gas-phase dissociation Ga(Me-amd) → Ga + Me-amd, Me-amd: N,N'-dimethylacetamidinato by ωB97M-V//ωB97X-D3(BJ) (remark: not checked against measurements) => BDE(0 K) 3.61 eV
dissociation of IrO2Cl into IrOCl and O in the gas phase by ωB97M-V//ωB97X-D3(BJ) (remark: not checked against measurements) => BDE(0 K) 4.56 eV
dissociation of CHFClI into CFClI and H in the gas phase by CCSD(T)//ωB97X-D3(BJ) (remark: not checked against measurements) => BDE(0 K) 4.06 eV
dissociation of RuHF into RuH and F in the gas phase by ωB97M-V//ωB97X-D3(BJ) (remark: not checked against measurements; a ground state's spin is unsure) => BDE(0 K) 4.37 eV